cesium yttrium sulfide CsYS<sub>2</sub> (No. 166)
functional: r2SCAN+rVV10
energy of formation: -2.25 eV/atom

indium aluminum arsenide In<sub>3</sub>Al<sub>2</sub>As<sub>5</sub> (No. 160)
functional: DFT (PBEsol)
volume: 26.0 Å³/atom